a dielectric-dependent hybrid + SOC predicts that the Sr0.5Pb0.5HfO3/SrHfO3 heterojunction grown on Sr0.5Pb0.5HfO3(001) (remark: this method failed a lab check: barrier for electrons) has a conduction band lineup (SrHfO3 measured from Sr0.5Pb0.5HfO3) of 0.953 eV.
r2SCAN+rVV10 with HSE06 band edges predicts that the Ca2Ge (011)/Xe (110) heterojunction has a valence band lineup (Ca2Ge measured from Xe) of 5.93 eV and a conduction band lineup (Ca2Ge measured from Xe) of -0.343 eV.
r2SCAN+rVV10 with HSE06 band edges predicts that the polar orthorhombic ZrO2 (210)/Si2N2O (100) heterojunction, fit 3 has a valence band lineup (ZrO2 measured from Si2N2O) of -0.766 eV and a conduction band lineup (ZrO2 measured from Si2N2O) of -1.92 eV.
r2SCAN+rVV10 with HSE06 band edges predicts that P-62m Pd2Ge(10-10) on F-43m GaAs(110) (remark: this method failed a lab check: a barrier's change between two metals on one substrate) has an electron Schottky barrier of 0.830 eV and a hole Schottky barrier of 0.476 eV.
r2SCAN+rVV10 gives the VTe2/1L-HfS2 junction an unrelaxed W_sep of 0.296 J m⁻², a vertical separation dz at the interface of 3.35 Å, a work function Φ of the contact of 4.83 eV and a ΔE_vac on adding the sheet of 0.338 eV.
r2SCAN+rVV10 predicts that the AgI (100)/BaAgP (10-10) interface has a work of separation W_sep of 1.04 J m⁻², a minimum interfacial distance of 2.48 Å and an interface dipole potential step ΔV of 1.04 eV.
r2SCAN+rVV10 predicts that Au (111) on polar orthorhombic hafnia-structured ZrO2 (100) (remark: this method failed a lab check: a work of adhesion's change between two substrates) has a work of separation W_sep of 0.640 J m⁻², a min(W_sep, 2γ_metal) of 0.635 J m⁻² and a wetting angle of 119 °.
r2SCAN+rVV10 predicts that Sb(0001) on TiO2-ended BaTiO3(001) (cubic perovskite structure) has a film–substrate separation of 2.28 Å.
r2SCAN+rVV10 gives the MoN (10-10)/Si (110) interface a minimum interfacial distance of 1.78 Å and an interface dipole potential step ΔV of 0.122 eV.
r2SCAN+rVV10 gives the Cs2O (10-14)/SiSe2 (110) interface a work of separation W_sep of 0.233 J m⁻², a minimum interfacial distance of 3.42 Å and an interface dipole potential step ΔV of -1.68 eV.
r2SCAN+rVV10 predicts that the graphite/1L-HfS2 junction has an unrelaxed W_sep of 0.305 J m⁻², a vertical separation dz at the interface of 3.37 Å, a work function Φ of the contact of 4.34 eV and a ΔE_vac on adding the sheet of 0.796 eV.
r2SCAN+rVV10 gives NiAs-type IrSb a bulk modulus B0 of 185 GPa.